First-principles data

Cd5S2Se3 in No. 44 by HSE06 -> calculated minimum direct band gap 1.679 eV
MgAl2B6 in No. 191 by optB86b-vdW -> ΔE_f -0.14 eV per atom